Computed values

Crystal & Symmetry & Functional & Remark & CBM effective mass [mₑ] \\
\hline
CaPtWO6 & P312 & PBEsol & doubtful & 3.47 \\
Rb₂SnZn₂Te₄ & C2/m & LDA & doubtful & 0.38 \\
Cu₂CoIrS₄ & Pm & LDA+U & - & 0.45 \\
MgP₂ & I4₁22 & LDA & - & 0.19 \\